Computed values

Task: estimate the optB88-vdW//r2SCAN+rVV10 result for the reaction HfCl4 → HfCl3* + Cl* at a full inhibitor layer of (dimethylamino)trimethylsilane (bound by SiMe3(NMe2) → SiC5H14N* + ½ H2; 1.8 per nm²) on bare Pt(111) slab (simulation cell cross-section 1.67 nm²) (remark: not checked against measurements; the inhibitors move aside, over an unknown barrier).
Answer: ΔE, separated reactants → adsorbed products -0.99 eV

Q: What does PBE0-D3(BJ)//ωB97X-D3(BJ) give for gaseous MnS⁻ (septet, anion of: manganese monosulfide) (remark: the quintet is spin-contaminated, so the true gap may differ much; a ground state's spin is unsure)?
A: The septet → quintet electronic energy change ΔEel is 0.28 eV.

Q: What does DFT (r2SCAN) give for an O atom (bonded to 1 In and 2 Zn; 3.49 Å from the defect) at an O vacancy (charge 0; the missing O was bonded to 1 In and 2 Zn; nearest metals In at 2.0 Å, Zn at 2.2 Å, Zn at 2.6 Å, Ga at 3.1 Å and Ga at 3.3 Å) in low-density amorphous InGaZnO4 (4.75 g/cm³) (remark: not checked against measurements; a learned potential made the glass; includes a lasting rearrangement of the glass; with the core hole its sign may differ)?
A: The O 1s BE shift (initial state only) vs. mean O BE of the defect-free film is 0.03 eV and the initial-state ΔBE(O 1s) vs. the same atom without the defect is 0.08 eV.

Q: What does PBEsol ΔSCF on r2SCAN+rVV10 geometries give for a C atom (in C6H17N2OZr; bonded to 3 H and N; C-N 1.45 Å) of the adsorbed product of the step O-Zr(NEtMe)3* + H2O → O-Zr(NEtMe)2(OH)* + HNEtMe (earlier: Zr(NEtMe)4 binds at O-H and loses NEtMe as HNEtMe) on α-cristobalite SiO2(101) surface with 4.9 single silanol groups per nm² (coverage = 0.61/nm2) (remark: its lab check passed, but had no case like this; the product may have lower forms)?
A: The EB(C 1s) (adsorbate-free surface E_vac = 0, calibrated to one experimental line) is 291.10 eV.